DFT results

Calculations on C8H12ClN3O (P-1) with r2SCAN+rVV10 yield an elastic constant (C11) of 20.4 GPa, an elastic constant (C12) of 11.6 GPa, an elastic constant (C13) of 18.2 GPa, an elastic constant (C22) of 30.3 GPa, an elastic constant (C23) of 16.5 GPa and an elastic constant (C33) of 29.2 GPa.
With r²SCAN, we obtain for BaB4O7 (Pnma) an elastic constant (C44) of 133 GPa, an elastic constant (C55) of 125 GPa and an elastic constant (C66) of 142 GPa.
Calculations on C14H12MnN2O6 (P2_1/c) with r2SCAN+rVV10 yield an elastic constant (C44) of 9.5 GPa, an elastic constant (C55) of 21.0 GPa, an elastic constant (C66) of 18.2 GPa, an elastic constant (C15) of 50.1 GPa, an elastic constant (C25) of 9.6 GPa and an elastic constant (C35) of 7.8 GPa.
With r2SCAN+U, we obtain for ZnMn2F6 (P4_2/mnm) an elastic constant (C11) of 116 GPa, an elastic constant (C12) of 92.9 GPa, an elastic constant (C13) of 84.0 GPa, an elastic constant (C33) of 178 GPa, an elastic constant (C44) of 30.8 GPa and an elastic constant (C66) of 76.9 GPa.
With r²SCAN, we obtain for Ca2CoPdN (P4/mmm) an elastic constant (C11) of 140 GPa, an elastic constant (C12) of 35.7 GPa, an elastic constant (C13) of 38.1 GPa, an elastic constant (C33) of 281 GPa, an elastic constant (C44) of 29.2 GPa and an elastic constant (C66) of 38.6 GPa.
Calculations on La2PdAu2 (C2/m) with r²SCAN yield an elastic constant (C46) of -2.1 GPa.
Calculations on TiAu4Zn5 (P4/mmm) with r²SCAN yield an elastic constant (C11) of 158 GPa, an elastic constant (C12) of 115 GPa, an elastic constant (C13) of 123 GPa, an elastic constant (C33) of 141 GPa, an elastic constant (C44) of 59.4 GPa and an elastic constant (C66) of 51.0 GPa.
Calculations on CaPd2Bi (Fm-3m) with r²SCAN yield an elastic constant (C11) of 104 GPa, an elastic constant (C12) of 74.9 GPa and an elastic constant (C44) of 32.0 GPa.
Calculations on BaSrSb2As2 (Pm) with r2SCAN+rVV10 yield an elastic constant (C46) of 3.6 GPa.
With r²SCAN, we obtain for Ti2Cr4Al3C3 (C2/c) an elastic constant (C11) of 333 GPa, an elastic constant (C12) of 64.9 GPa, an elastic constant (C13) of 84.8 GPa, an elastic constant (C22) of 335 GPa, an elastic constant (C23) of 86.5 GPa and an elastic constant (C33) of 273 GPa.
With r2SCAN+U, we obtain for MgZnMn2O6 (R3) an elastic constant (C11) of 347 GPa, an elastic constant (C12) of 136 GPa, an elastic constant (C13) of 108 GPa, an elastic constant (C33) of 280 GPa, an elastic constant (C44) of 65.6 GPa and an elastic constant (C14) of 13.9 GPa.
With r²SCAN, we obtain for Ba3NbO6 (P1) an elastic constant (C11) of 125 GPa, an elastic constant (C12) of 65.4 GPa, an elastic constant (C13) of 65.0 GPa, an elastic constant (C22) of 106 GPa, an elastic constant (C23) of 76.5 GPa and an elastic constant (C33) of 123 GPa.
Calculations on kurnakovite (MgB3O3(OH)5·5H2O) with r2SCAN+rVV10 yield an elastic constant (C24) of 1.1 GPa, an elastic constant (C25) of -4.3 GPa, an elastic constant (C26) of -1.7 GPa, an elastic constant (C34) of 7.1 GPa, an elastic constant (C35) of -1.8 GPa and an elastic constant (C36) of 0.6 GPa.
With r²SCAN, we obtain for TiTa6Rh (Amm2) an elastic constant (C11) of 290 GPa, an elastic constant (C12) of 153 GPa, an elastic constant (C13) of 171 GPa, an elastic constant (C22) of 293 GPa, an elastic constant (C23) of 146 GPa and an elastic constant (C33) of 302 GPa.
Calculations on Sr2LaGa4 (Immm) with r²SCAN yield an elastic constant (C44) of 28.5 GPa, an elastic constant (C55) of 32.6 GPa and an elastic constant (C66) of 38.7 GPa.
Calculations on C15H10AgN5O4 (P2_1) with r2SCAN+rVV10 yield an elastic constant (C46) of -0.3 GPa.